hybrid DFT (HSE06) predicts that Sc on Si's site in 3C-SiC [F-43m] (3C polytype, charge 0, spin 1/2, about C3v symmetry, nucleus: Si with 4 C at 1.88 to 1.89 Å, 3.57 Å from the atom with the most spin, mean of 3 alike) has an atomic spin population (Voronoi partitioning) of 0.000 electrons.